Calculated properties

Formula & Space group & System & Functional & Remark & Result \\
\hline
amorphous InGaZnO4 & - & In atom (bonded to 5 O; 2.87 Å from the defect) at an O vacancy (charge 0; the missing O was bonded to 1 In, 1 Ga and 1 Zn; nearest metals Zn at 1.7 Å, Ga at 1.7 Å, In at 2.5 Å, Ga at 2.6 Å and In at 2.9 Å) & LAK on r2SCAN geometries & such values missed their lab check, which had only other elements; a learned potential made the glass; includes a lasting rearrangement of the glass & ¹¹⁵In quadrupole coupling C_Q (eQV_zz/h) -238 MHz \\
amorphous In-Ga-Zn-O (In:Ga:Zn = 2:1:1) & - & Zn atom (bonded to 4 O; 3.68 Å from the defect) at interstitial H (charge -1; as a hydroxyl; nearest metals Zn at 2.5 Å, Zn at 2.6 Å, In at 2.6 Å, In at 2.8 Å and Ga at 2.8 Å) & LAK on r2SCAN geometries & such values missed their lab check; a learned potential made the glass; metals trap two of the electrons, and in HSE06 such forms are almost never as stable as charge +1; includes a lasting rearrangement of the glass & ⁶⁷Zn quadrupole coupling C_Q (eQV_zz/h) -14.9 MHz \\
dimerized Si(100) (2×1) with a monolayer of H, one on each dimer atom & - & surface Si atom (bonded to 3 Si, and to B of the adsorbate; level with the adsorbate-free surface's top heavy atom) beside the adsorbed product of the step Si-H* + B2H6 → Si-B2H5* + H2, coverage = 0.85/nm2 & r2SCAN+rVV10 & the product may have lower forms & lower end of the Si–Si bond-length range 2.36 angstrom; d_max(Si–Si) 2.41 angstrom; substrate–adsorbate bond distance d(Si–B) 2.02 angstrom \\
gaseous NiFCl & - & name: chlorofluoronickel & B2GP-PLYP-D3(BJ)//ωB97X-D3(BJ) & not checked against measurements; a ground state's spin is unsure & adiabatic IP 11.75 eV \\
solid Zr(C5Me5)(BH4)3 & - & molecular crystal, sp. gr. P-1, Z(primitive) = 2 & rev-vdW-DF2 & - & crystal density 1.263 g cm⁻³ \\
polar orthorhombic (Pca21) Hf0.5Zr0.5O2 with La on 6.25% of the cation sites and compensating vacancies on 1.56% of the O sites & - & epitaxially strained to the (111) plane of the polar phase at +3% biaxial strain, in its own lowest-energy orientation, single Hf15Zr15La2O63 SQS & HSE06 on r2SCAN+rVV10 geometries & not checked against measurements & E_HOMO − E_HOMO(polar Pca2_1 film), anion-aligned 0.00 eV; conduction band edge relative to that of the polar Pca21 film, with levels aligned at the anions 0.00 eV \\
reaction Al(Me-amd)(CH3)* → Al(CH3)* + Me-amd* on Ru(10-15) & - & Me-amd: N,N'-dimethylacetamidinate & optB88-vdW//rev-vdW-DF2 & the same calculation in rev-vdW-DF2 missed its lab check; no saddle, as the path falls straight to the products & E_max(proposed path) − E(adsorbed reactant) 0.03 eV \\
Mo substituting for one Al atom in the top layer of Al/Ni-terminated NiAl(110) & - & - & rev-vdW-DF2 & this method missed its lab check on pure metals & substitution energy E_sub (Mo on the Al site, elemental solid reference states) 2.45 eV; ΔE_seg (this site minus the equivalent site at 4.2 Å depth) 0.14 eV \\
the reaction CCHO* → HCO* + C* on Ir(111) & - & - & rev-vdW-DF2 & not checked against measurements & ΔrE for separately adsorbed species -0.10 eV \\
a-HfO2 slab with 6.7 surface OH per nm² & - & reaction O-[C3H9Si]* + HfI4 → O-HfI3* + [C3H9Si]I at a full inhibitor layer of (dimethylamino)trimethylsilane (bound by SiMe3(NMe2) + H* → SiC3H9* + C2H7N; 2.5 per nm²), less one molecule per cell,, in-plane cell area 1.19 nm² & HSE06-D3(BJ)//r2SCAN+rVV10 & not checked against measurements; one patch of a glass that a learned potential made & ETS − E(separated reactants) -0.44 eV; energy barrier with respect to the adsorbed state 1.53 eV; ΔE, separated reactants → adsorbed products -1.60 eV; ΔE, separated reactants → separated products -0.91 eV \\
diamond-cubic Ge & Fd-3m & H–C complex (H_i–C_Ge), lowest-energy structure taken separately for each charge & DD-r2SCAN & - & algebraically smallest eigenvalue of Pij, the elastic dipole tensor, in the 0 charge state (positive if the crystal expands) -9.7 eV; intermediate eigenvalue of the elastic dipole tensor in charge state 0 (positive for lattice expansion) -9.7 eV; elastic dipole tensor, max. principal value (q = 0, > 0 for expansion) 5.6 eV \\
the gas-phase dissociative electron attachment e⁻ + AlCl(SH) → Al(SH)⁻ + Cl & - & - & r2SCAN-D4//ωB97X-D3(BJ) & not checked against measurements & Eth (thermochemical, 0 K) 3.14 eV \\